At the r2SCAN level, Zr3WN6 (space group Cmc21) shows a high-frequency dielectric constant ε∞ (r2SCAN) of 8.71.
At the r2SCAN level, the Co₅Fe₁₁ (1 1 2) surface (space group #123) shows a surface formation energy of 2.86 J m-2.
According to r2SCAN, CuGaNi₃ (space group #62) has a mass per unit volume of 9.23 g/cm^3, a decomposition energy ΔEd (compound minus competing phases) of 30 meV per atom, a cohesive energy per atom of 4.33 eV atom⁻¹ and a DOS(EF) of 0.56 per eV per atom.
According to r2SCAN+rVV10, Hg₈Tl (space group #139) has an elongation of the equilibrium morphology of 1, a flatness of the Wulff polyhedron of 1.019, a surface energy weighted by Wulff facet area fractions of 0.44 J m-2, a formation energy ΔEf for a 5 nm crystallite of 0.062 eV atom⁻¹ and a Wadell sphericity of the Wulff polyhedron of 0.97.
At the DD-RSH-CAM with spin-orbit coupling level, MgN₂Zr (space group #141) shows a theoretical E_gap of 1.73 eV.
According to r2SCAN, with a core hole, Ag₂HgS₃SiTe (space group #8) (element: S) has an average S 2p3/2 core-electron binding energy (CEBE) in the core-hole approach of 161.81 eV and a span of 2p3/2 XPS binding energies over all sulfur sites of 0.03 eV.
According to r2SCAN, a neutral In vacancy in ScPt2In7 (space group I4/mmm) (In-rich) has a formation energy of 0.91 eV.
According to r2SCAN+rVV10, Te₁₇Zr₉ (space group #156) (non-spin-polarized) has a mass per unit volume of 5.91 g/cm^3, a cohesive energy per atom of 4.70 eV atom⁻¹ and a DOS(EF) of 0.551 per eV per atom.
At the r2SCAN+rVV10 level, GaLa₆Si₂ (space group #71) shows a magnetic moment of 0.00 μB/atom.
According to r2SCAN, Co₈Fe₄Ga₃Si (space group #221) has a ΔEf of -0.31 eV atom⁻¹.
According to r2SCAN, Y7V8TcO32 (space group I-4) has a volume per atom of 11.7 Å³/atom.
At the r2SCAN+rVV10, harmonic level, Ni₂Se (space group #63) shows a lowest Γ-point optical phonon frequency (r2SCAN, negative if imaginary) of 102 cm^-1, a highest Γ-point phonon frequency without LO-TO splitting (r2SCAN) of 303 cm^-1, a lowest r2SCAN vibrational frequency among modes that double the unit cell (negative for an imaginary mode) of 25 cm^-1, a phonon ω_min (r2SCAN, negative if imaginary, else 0) of 0 cm^-1, a highest r2SCAN phonon frequency of 330 cm^-1 and a mode-averaged phonon frequency ω_avg from the r2SCAN meta-GGA of 190 cm^-1.
At the derived from the study of a defect (r2SCAN, against HSE06's band edges), and from the study of self-trapping (r2SCAN, with the carrier's self-interaction removed) level, interstitial H in InAlO3 (space group P63/mmc) shows an energy to replace an electron hole with H⁺ of -0.68 eV.
At the r2SCAN+U level, B₂MgMnO₅ (space group #2) shows a ΔEf of -2.68 eV atom⁻¹.
At the r2SCAN level, CuNi₃O₆ (space group #146) shows a theoretical E_gap of 0.00 eV.
At the RPBE level, the A15 SnZr₃ (1 0 0) surface (space group #223) shows a RPBE molecular adsorption energy of CO₂ of -2.23 eV.
At the r2SCAN level, Sm2Ge2O7 (space group C2/m) shows a mass per unit volume of 5.69 g/cm^3 and a decomposition energy ΔEd (compound minus competing phases) of 24 meV per atom.
According to RPBE, the BiNa₂ (1 1 0) surface (space group #71) (remark: on (110), next to Bi and Na) has a RPBE activation energy for H₂ dissociation from the gas phase of 1.45 eV, a RPBE energy of the H₂ dissociation transition state relative to the gas-phase molecule and clean surface of 1.45 eV and a dissociative chemisorption energy of H₂ with fragments on neighbouring sites at the RPBE level of 1.14 eV.
At the r2SCAN level, Ta2Ir3B5 (space group Cmcm) shows a mass per unit volume of 15.27 g/cm^3, a decomposition energy ΔEd (compound minus competing phases) of 307 meV per atom, a cohesive energy per atom of 7.11 eV atom⁻¹ and a DOS(EF) of 0.39 per eV per atom.
According to r2SCAN, C15 Ir₂U has a shear elastic modulus of 100 GPa and an elastic modulus (E) of 260 GPa.
According to HSE06, As₇F₄₈In₈Sc (space group #148) has a theoretical E_gap of 2.01 eV.
At the r2SCAN level, Hf₂N₃Y₂ (space group #166) (non-spin-polarized) shows a mass per unit volume of 9.16 g/cm^3, a cohesive energy per atom of 6.64 eV atom⁻¹ and a DOS(EF) of 0.447 per eV per atom.
According to r2SCAN, BaPd₂S₄ (space group #11) has a mass per unit volume of 5.05 g/cm^3, a decomposition energy ΔEd (compound minus competing phases) of -24 meV per atom and a cohesive energy per atom of 4.16 eV atom⁻¹.
According to r2SCAN+rVV10, SrMg2Cl6 (space group P-31m) has a magnetic moment of 0.00 μB/atom.